{"formula": "monoclinic Ge2SbTe4", "sg": "C2/m", "xc": "r²SCAN+rVV10", "density of states at the Fermi energy [per eV per atom]": 0.36}
{"formula": "NdAu2Ge2", "sg": "I4/mmm", "xc": "r2SCAN meta-GGA", "volume per atom [Å³ per atom]": 20.4}
{"formula": "LaBiO3", "sg": "Pnma", "xc": "r2SCAN meta-GGA", "me* (DOS) [m_0]": 3.3, "Nc at 300 K [per cm³]": 1.5e+20, "ΔE to next CB [eV]": 0.00, "valence-band hole effective mass [m_0]": 1.3, "mh* (DOS) [m_0]": 1.3, "hole effective density of states (Nv) at 300 K [per cm³]": 3.9e+19}
{"formula": "monoclinic C15H20N4", "sg": "C2/m", "xc": "HSE06 hybrid DFT", "computed direct gap Eg^dir [eV]": 3.75, "computed Eg (with SOC) [eV]": 3.70}
{"formula": "MgV6O15", "sg": "P1", "xc": "r²SCAN+U", "net spin moment [μB per atom]": 0.04}
{"formula": "triclinic Pu3Tl2TeO12", "sg": "P-1", "xc": "r²SCAN+U", "net spin moment [μB per atom]": 0.44}
{"formula": "La3PuO4Cl4", "sg": "Pmm2", "xc": "r²SCAN+U", "net spin moment [μB per atom]": 0.42}
{"formula": "monoclinic KCaSiO4H", "sg": "P21", "xc": "r2SCAN meta-GGA", "electron effective mass along the b axis [m_0]": 0.50, "electron effective mass at 11° from the normal to the bc plane [m_0]": 0.51, "electron effective mass at 11° from the c axis [m_0]": 0.57}